DFT results

[transition-state theory on ωB97M-V//r2SCAN+rVV10] amorphous SiO2 with 4.1 OH per nm², reaction O-H* + HfCp2Me2 → O-Hf(C5H5)2Me* + CH4 (HfCp2Me2 = bis(cyclopentadienyl)dimethylhafnium), 1.45 nm² cell, gas at 10 Pa (remark: r2SCAN+rVV10 missed its lab check on sticking probabilities; a lower path may exist; one patch of a glass that a learned potential made; the slab has a lower form): Arrhenius E_a of the reaction from the adsorbed state at 250 °C = 0.56 eV, log10 of the rate constant from the adsorbed state in s⁻¹ at 250 °C = 7.1, log10 of the backward rate constant (s⁻¹) at 250 °C = -9.1, log10 of the reactive uptake coefficient at 250 °C = -0.2
[transition-state theory on rev-vdW-DF2//r2SCAN+rVV10] a-Si3N4 with 4.3 NH2/nm² and 4.3 NH/nm², reaction N-H* + HfCp2Me2 → N-Hf(C5H5)2Me* + CH4 (HfCp2Me2 = bis(cyclopentadienyl)dimethylhafnium) at a full inhibitor layer of butanal (bound by butanal → C4H8O*; 0.9 per nm²), at a gas pressure of 10 Pa, in a 1.16 nm² simulation cell (remark: not checked against measurements; its edge-sharing tetrahedra may be unusually reactive; one patch of a glass that a learned potential made; the slab has a lower form; with estimated vibrations): Arrhenius E_a of the reaction from the adsorbed state at 250 °C = 0.83 eV, log10 of the rate constant from the adsorbed state in s⁻¹ at 250 °C = 2.9, log10 of the backward rate constant (s⁻¹) at 250 °C = -6.4, log10 of the reactive uptake coefficient at 250 °C = -8.6